Simulation summary

Crystal	Case	Functional	Remark	Magnitude of the difference between its faces' vacuum levels [eV]
a free-standing (100) film of 8 cation layers cut from tetragonal (P42/nmc) HfO2	indexed on a 3.6 × 3.6 × 5.2 Å cell, with 3 NH3 taken up on each face per 37 Å² cell	r²SCAN on r²SCAN+rVV10 geometries	not checked against measurements; some molecules are loosely bound and turn easily; sensitive to the arrangement of H	0.06
a free-standing (100) film of 6 cation layers cut from monoclinic (P21/c) ZrO2	with 2 HCl taken up on each face per 28 Å² cell	r²SCAN on r²SCAN+rVV10 geometries	not checked against measurements; sensitive to the arrangement of H	0.00